{"compound": "BeZn3SeTe3", "space_group": "Cm", "system": "(010) surface plane, 8.3 Å slab", "method": "hybrid DFT (HSE06)", "computed band gap [eV]": 2.90}
{"compound": "LaYRhCu", "system": "(110) film, about 10 Å thick, with Sc for the outermost La", "method": "HISS", "computed band gap [eV]": 0.00}
{"compound": "SrHfO3", "space_group": "Cmcm", "method": "DFT (LDA)", "computed band gap [eV]": 3.46, "lab value": "SrHfO3 (cubic perovskite, Pm-3m): band gap = 6.1 eV"}
{"compound": "Ir4Ni5", "space_group": "I4/mmm", "system": "(110) surface plane, 16.5 Å slab", "method": "HSE03", "computed band gap [eV]": 0.00}
{"compound": "Ca3InGa", "system": "slab model of the (001) surface, thickness ≈ 8 Å, indexed as {110} in the underlying tetragonal cell, Y substituted for the outermost Ca", "method": "hybrid DFT (HSE06)", "computed band gap [eV]": 0.00}
{"compound": "Sc2HfPd3Ge3", "space_group": "Amm2", "system": "(010) surface plane, 5.8 Å slab", "method": "hybrid DFT (HSE06)", "computed band gap [eV]": 0.00}
{"compound": "CaCu2Si", "space_group": "P63/mmc", "system": "(10-10) surface plane, 3.5 Å slab", "method": "hybrid DFT (HSE06)", "computed band gap [eV]": 0.00}
{"compound": "V2Ir3Zn", "space_group": "P4/mmm", "system": "(110) surface plane, 7.9 Å slab", "method": "hybrid DFT (HSE06)", "computed band gap [eV]": 0.00}